With r²SCAN+rVV10, we obtain for one Xe atom in amorphous SiC:H with a hydrogen content of 42 at.% (simulation cell Si40C44H60) (at one cell's bottleneck, centred 1.45 Å from the nearest atom of the undisturbed glass, closest contact Xe to H 2.53 Å, at the transition state) (remark: the glass is a bond-switching model) a harmonic wavenumber of the guest with the glass held still (highest mode) of 130 cm-1 and a harmonic wavenumber of the guest with the glass held still (2nd highest mode) of 80 cm-1.

With r²SCAN+rVV10, we obtain for one Cl2 molecule in carbon-doped oxide (SiCOH) with two CH3 for every three Si (amorphous Si27C18O45H54 model) (at one cell's lowest site, centred 2.41 Å from the nearest atom of the undisturbed glass, closest contact Cl to H 2.86 Å, at rest) (remark: the glass is a bond-switching model; for the intact gas, which may also react with the glass) a harmonic wavenumber of the guest with the glass held still (highest mode) of 550 cm-1, a harmonic wavenumber of the guest with the glass held still (2nd highest mode) of 90 cm-1, a harmonic wavenumber of the guest with the glass held still (3rd highest mode) of 80 cm-1, a harmonic wavenumber of the guest with the glass held still (4th highest mode) of 70 cm-1, a harmonic wavenumber of the guest with the glass held still (5th highest mode) of 60 cm-1 and a harmonic wavenumber of the guest with the glass held still (6th highest mode) of 40 cm-1.